DFT results

Cu2Y3 in Cmmm, (110)-oriented surface, film thickness 12.7 Å; DFT (r2SCAN); electron work function 3.2 eV
InMgNiRh in F-43m, (110)-oriented surface, film thickness 8.8 Å; BLYP; electron work function 4.0 eV
Hf2TaMoSi2 in Pmn21, (100) surface, 7.0 Å film; EV93; electron work function 3.6 eV
FeNiSn2V2 in I-42d, (110)-oriented surface, film thickness 8.1 Å; DFT (PBEsol) (remark: doubtful); electron work function 4.6 eV
CoNi2W in I4/mmm, (100)-oriented surface, film thickness 7.0 Å; HSE03 (remark: doubtful: the cells may be in different spin or electronic states, so their differences needn't come from the stated change); electron work function 4.7 eV
As3Sc2Ti in I4/mmm, (110)-oriented surface, film thickness 5.3 Å; DFT (PBEsol); electron work function 4.1 eV
CaPb in P4/mmm, (110)-oriented surface, film thickness 5.0 Å; DFT (LDA); electron work function 3.0 eV
AlBaGa3, (100) slab, thickness ≈ 11 Å, In substituted for the outermost Al; hybrid DFT (HSE06); electron work function 3.6 eV
Au4Nb in R-3m, (10-11)-oriented surface, film thickness 10.0 Å; DFT (r2SCAN); electron work function 4.8 eV
Ag4PdSn, (100) slab, thickness: approx. 9 Å, indexing: ordered cell; hybrid DFT (HSE06) (remark: doubtful); electron work function 4.2 eV
Ca5SrZn6 in Cmmm, (100)-oriented surface, film thickness 7.8 Å; BEEF-vdW; electron work function 3.3 eV
AlMoNbTi in P4mm, (110)-oriented surface, film thickness 4.6 Å; DFT (r2SCAN); electron work function 4.8 eV